According to r2SCAN+rVV10, C18H18N8NiO2 in P-1, #2 has a C11 of 29.7 GPa, a C12 of 12.5 GPa, a C13 of 18.5 GPa, a C22 of 18.3 GPa, a C23 of 12.5 GPa and a C33 of 28.9 GPa.